* rhombohedral NaTmS₂(101̄4) covered by TaN(101̄1) (P6̄m2): r2SCAN+rVV10 minimum interfacial distance 2.47 Å, interfacial dipole shift 1.26 eV
* TiO₂(101) (I4₁/amd) covered by cubic VH₂(111): r2SCAN+rVV10 minimum interfacial distance 1.97 Å, interfacial dipole shift -0.613 eV
* monoclinic HgCdO₂(100) covered by hexagonal Sm(0001): r2SCAN+rVV10 minimum interfacial distance 2.21 Å, interfacial dipole shift -1.21 eV
* β-Lu₂Si₂O₇(110) covered by rutile IrO₂(110): r2SCAN+rVV10 minimum interfacial distance 1.98 Å, interfacial dipole shift 0.0389 eV